Calculated properties

At the r2SCAN level, Ga2Ti6O [Fm-3m] shows a modulus of elasticity in shear of 60 GPa and a Young's modulus of elasticity of 159 GPa.

According to r2SCAN, L21 InCu2Sc has a modulus of elasticity in shear of 52 GPa and a Young's modulus of elasticity of 135 GPa.